DFT results

V5CoIr4 (P4/mmm)
functional: r2SCAN meta-GGA
colour CIELAB (L*): 81
colour CIELAB (a*): 0.00
colour CIELAB (b*): -2
colour CIELAB (C*): 2

C$_{7}$H$_{8}$O$_{2}$ (P2$_{1}$/c, No. 14)
functional: HSE06 hybrid DFT
calculated least direct gap: 6.18 eV
calculated band gap with spin-orbit coupling: 6.18 eV